| Crystal | Symmetry | Case | Theory | Result |
|---|---|---|---|---|
| YIrZn | Cmcm, orthorhombic | Co substitutional on Ir, 1 in 12 | r²SCAN+rVV10 | substitutional energy 1.71 eV |
| (100) Ca$_{2}$LaIr surface | Pnma, orthorhombic | 11.3 Å film | vdW-DF-cx | specific surface energy 1.21 J m⁻² |